* Ta2N (space group P-31m), Sb substituting for Ta, 16.7% Sb: DFT-LDA density of states within about 0.4 eV of the Fermi energy 0.376 states/eV per atom
* intermetallic ScLiSn (space group F-43m): revPBE density of states within about 0.4 eV of the Fermi energy 0.229 states/eV per atom
* Nb2AlC MAX phase, substitutional Ga on the Al site, Ga doping level: 25%: DFT (PBE) density of states within about 0.4 eV of the Fermi energy 0.391 states/eV per atom
* intermetallic Ti3WAl8 (space group Amm2), neutral missing Al atom (next to 8 Al, 2 Ti and 2 W), periodic cell with 36 atoms: DFT (PBEsol) density of states within about 0.4 eV of the Fermi energy 0.516 states/eV per atom
* SnGe9 (space group R3m), In substituting for Sn, 1 in 4: vdW-DF-cx density of states within about 0.4 eV of the Fermi energy 0.078 states/eV per atom
* titanium iridium oxide TiIrO4 (space group Cmmm), neutral missing Ir atom, periodic cell with 24 atoms: DFT (PBE) density of states within about 0.4 eV of the Fermi energy 0.528 states/eV per atom
* ordered Pd2Ge0.5Si0.5 (space group P-6), neutral missing Ge atom (9-fold site), periodic cell with 36 atoms: DFT (PBEsol) density of states within about 0.4 eV of the Fermi energy 0.337 states/eV per atom
* ordered Zr0.5Ti0.5C (space group P4/mmm), neutral missing C atom (next to 2 Ti and 4 Zr), periodic cell with 32 atoms: DFT (PBE) density of states within about 0.4 eV of the Fermi energy 0.227 states/eV per atom
* bcc Fe (space group Im-3m): PW91 density of states within about 0.4 eV of the Fermi energy 0.927 states/eV per atom, spin polarization ratio near the Fermi energy 35.11 %, maximum local spin moment 2.112 μB; vs observed: ordered moment 2.175 μB (α, for Fe, 300 K, spin moment)
* Si2CGe (space group P3m1), neutral missing Si atom (next to 4 Ge), periodic cell with 32 atoms: DFT-LDA (remark: doubtful) density of states within about 0.4 eV of the Fermi energy 0.159 states/eV per atom
* WTi2VO8 (space group Cmm2), neutral Ti vacancy (site 1 of 2), 24-atom cell: r2SCAN meta-GGA density of states within about 0.4 eV of the Fermi energy 0.164 states/eV per atom, spin polarization ratio near the Fermi energy 60.00 %, total spin magnetic moment of the cell 1.996 μB, maximum local spin moment 1.251 μB
* tantalum tungsten carbide TaWC2 (space group Pmm2), neutral missing C atom (next to 4 Ta and 2 W), periodic cell with 32 atoms: DFT-LDA density of states within about 0.4 eV of the Fermi energy 0.490 states/eV per atom
* iron nickel sulfide FeNi3S4, 2D sheet: r2SCAN meta-GGA (remark: doubtful) density of states within about 0.4 eV of the Fermi energy 0.610 states/eV per atom, maximum local spin moment 2.743 μB
* Ta4InTe4Se4 (space group F-43m): DFT (PBEsol) (remark: doubtful) density of states within about 0.4 eV of the Fermi energy 0.430 states/eV per atom
* nickel molybdenum phosphide NiMoP2 (space group P6_3/mmc), substitutional Nb on the Mo site, 1 in every 8 substituted: r2SCAN meta-GGA density of states within about 0.4 eV of the Fermi energy 0.292 states/eV per atom
* WMoC (space group Pna21): r2SCAN meta-GGA density of states within about 0.4 eV of the Fermi energy 0.505 states/eV per atom
* intermetallic PtCu4 (space group R-3m), neutral missing Pt atom, periodic cell with 35 atoms: r2SCAN meta-GGA density of states within about 0.4 eV of the Fermi energy 0.334 states/eV per atom
* tantalum phosphide TaP (space group P-6m2), substitutional Zr on the Ta site, biaxial ε_∥ = -1.2% on (0001), doping level 1/18: WC density of states within about 0.4 eV of the Fermi energy 0.231 states/eV per atom
* ordered Sn0.25Ge0.75 (space group P3m1), neutral missing Ge atom (next to 1 Ge and 3 Sn), periodic cell with 36 atoms: DFT-LDA density of states within about 0.4 eV of the Fermi energy 0.204 states/eV per atom
* W2GeSi3 (space group P2/m): DFT-LDA density of states within about 0.4 eV of the Fermi energy 0.165 states/eV per atom
* intermetallic LuPd3 (space group Pm-3m), neutral missing Lu atom, periodic cell with 32 atoms: DFT (PBE) (remark: doubtful) density of states within about 0.4 eV of the Fermi energy 0.682 states/eV per atom
* CuAl2-type Zr2Rh, substitutional Pd on the Rh site, 1 in every 8 substituted: r2SCAN meta-GGA density of states within about 0.4 eV of the Fermi energy 1.202 states/eV per atom
* NbSSe, substitutional Br on the Se site in a sheet, Br doping level: 8.33%: RPBE density of states within about 0.4 eV of the Fermi energy 0.608 states/eV per atom
* ordered In0.5Ga0.5As0.25Sb0.75 (space group R3m), neutral missing Ga atom (next to 1 As and 3 Sb), periodic cell with 32 atoms: DFT (PBE) density of states within about 0.4 eV of the Fermi energy 0.284 states/eV per atom
* tungsten phosphide WP (space group P-6m2), neutral missing W atom, periodic cell with 36 atoms: DFT-LDA density of states within about 0.4 eV of the Fermi energy 0.401 states/eV per atom
* hafnium germanide Hf3Ge2 (space group P4/mbm), substitutional Zr on the Hf site (4-fold site), Zr doping level: 8.33%: r2SCAN meta-GGA density of states within about 0.4 eV of the Fermi energy 0.577 states/eV per atom
* NbWAl6 (space group Cmmm): LAK density of states within about 0.4 eV of the Fermi energy 0.301 states/eV per atom
* zirconium tantalum carbide ZrTa2C3 (space group P-3m1), neutral missing Ta atom, periodic cell with 24 atoms: DFT-LDA density of states within about 0.4 eV of the Fermi energy 0.264 states/eV per atom
* SbAs3 (space group R-3m): r2SCAN meta-GGA (remark: doubtful) density of states within about 0.4 eV of the Fermi energy 0.147 states/eV per atom
* RuPt (space group R-3m), Pd substituting for Ru, under +1% of biaxial strain in the (0001) plane ({111} on the underlying cubic axes), 1 in 16: r2SCAN meta-GGA density of states within about 0.4 eV of the Fermi energy 1.228 states/eV per atom
* hexagonal Pd2Si: PBE+D2 density of states within about 0.4 eV of the Fermi energy 0.214 states/eV per atom
* fcc Pa: DFT (PBEsol) density of states within about 0.4 eV of the Fermi energy 1.908 states/eV per atom